Computed values

clean Ge(100)-p(2×2) surface with asymmetric dimers, Hf atom (in C6H18HfN3; bonded to 2 N and 2 H, and to 2 Ge of the surface) of the adsorbed product of the step Hf(NMe2)3* → Hf(NMe2)2* + NMe2* (earlier: Hf(NMe2)4 dissociates at its bond to NMe2), coverage 0.78 per nm² by r²SCAN ΔSCF on r²SCAN+rVV10 geometries (remark: not checked against measurements; the product may have lower forms; less sure for a transition metal in a compound) -> initial-state Hf 4f7/2 CLS referenced to Hf bonded to 4 N in Hf(NMe2)4 vapor 3.06 eV